{"formula": "Nb6InGa", "sg": "Pm-3", "case": "+2.4% uniaxial strain along [111], other dimensions held", "xc": "DFT-PBEsol", "stress along the uniaxial loading direction (positive for tension) [GPa]": 4.560}
{"formula": "CaRh3Ge2", "sg": "P6/mmm", "case": "-3% uniaxial strain along [0001]", "xc": "DFT (r2SCAN)", "stress along the uniaxial loading direction (positive for tension) [GPa]": -7.225}